## BaPtGa3 (C2/c, #15), Cd-on-Ga substitution (5-fold site), 1/18 substitution
r2SCAN+SOC results
near-Fermi-level density of states (DOS, window half-width ≈ 0.4 eV): 0.441 states/eV per atom

## K2PdNiH6 (P-3m1)
PBEsol results
bulk modulus: 30 GPa

## ZrPd5Ag2 (I4/mmm, #139)
EAM (force field) results
atomic volume: 16.5 Å3/atom

## HfPtS3Se (Pm, #6), two-dimensional structure, 1 monolayer
HSE06+D3 results
remark: doubtful
IP: 6.59 eV

## LaHf2Pd9 (P4/mmm, #123), neutral La antisite on the Pd site (site 3 of 4), 24-atom supercell, referenced to the pure elements
PBEsol results
energy of formation: 4.37 eV

## ordered Ba0.5Sr0.125Ca0.375 (P4/mmm, #123)
r2SCAN results
near-Fermi-level density of states (DOS, window half-width ≈ 0.4 eV): 1.527 states/eV per atom

## Ti2WMoTe8 (Pmm2, #25), Ta-on-Mo substitution, 1/4 substitution
PET-OMat-S (machine-learned potential) results
remark: doubtful: it includes the strain energy of another functional's geometry
substitution energy: -0.32 eV

## Cd5Hg2Te7 (Cm), neutral Hg-on-Te antisite (site 6 of 7), 42-atom cell
HSE06 results
remark: doubtful
theoretical widest DOS gap near the Fermi level EF: 0.471 eV

## TaW3S7Se (Pm, #6)
TASK results
near-Fermi-level density of states (DOS, window half-width ≈ 0.4 eV): 0.221 states/eV per atom

## CsCl-type NiMn, In-on-Mn substitution, 1/16 substitution
PBEsol+DMFT results
maximum dynamically screened moment of a d shell in the paramagnetic state: 3.658 μ_B
maximum short-time (τ = 0) d-shell moment: 3.787 μ_B

## Ga3As2Sb (P31m, #157)
PBEsol results
theoretical VBM–CBM gap: 0.00 eV

## K2HgSnSe4 (I-42m, #121), (100) face, 12.0 Å thick layer
r2SCAN results
theoretical VBM–CBM gap: 2.12 eV
experiment: bulk K2HgSnSe4 (tetragonal): band gap 2.01 eV